We ran r2SCAN meta-GGA on CaLa2Se3 (P-3m1, No. 164) and found that its average DOS within approximately ±0.2 eV of the Fermi level is 0.434 states/eV per atom, its polarization-averaged intraband plasma energy is 3.099 eV, its free-carrier plasma energy in the ab plane is 3.652 eV, its free-carrier plasma energy in the c direction is 1.461 eV, its directionally averaged resistivity–mean free path product is 27.00 10⁻¹⁶ Ω m² and its ab-plane ρ × λ is 19.85 10⁻¹⁶ Ω m². We ran DFT (PBEsol) on W2VB4 (Immm, No. 71) and found that its average DOS within approximately ±0.2 eV of the Fermi level is 0.385 states/eV per atom, its G_Hill is 215.4 GPa, its isotropic Young's modulus in the Voigt–Reuss–Hill (VRH) scheme is 532.6 GPa, its ν (Hill average) is 0.236, its longitudinal sound velocity vl (polycrystalline) is 7.236 km/s and its transverse sound velocity vt of the polycrystalline aggregate is 4.252 km/s. We ran r2SCAN meta-GGA on Hf2TiMoN4 (P2/m) and found that its average DOS within approximately ±0.2 eV of the Fermi level is 0.289 states/eV per atom. We ran r2SCAN+SOC on CuPbBi (F-43m, No. 216) (3 GPa) and found that its average DOS within approximately ±0.2 eV of the Fermi level is 0.295 states/eV per atom and its mean Fermi speed is 5.114 10⁵ m/s. We ran vdW-DF3-opt2 on Au2AgZn (P4/mmm, No. 123) and found that its average DOS within approximately ±0.2 eV of the Fermi level is 0.275 states/eV per atom and its mean Fermi speed is 11.00 10⁵ m/s. When Y2MoNbSi2 (P-4m2, No. 115) is calculated with OFR2, the average DOS within approximately ±0.2 eV of the Fermi level is 0.477 states/eV per atom and the largest single-site spin moment (m_max) is 0.114 μ_B. We ran SCAN on CsZn4BiAs2 (P4/mmm) and found that its average DOS within approximately ±0.2 eV of the Fermi level is 0.081 states/eV per atom. When Ni2CuGa4 (I4/mmm) is calculated with r2SCAN+rVV10, the average DOS within approximately ±0.2 eV of the Fermi level is 0.337 states/eV per atom.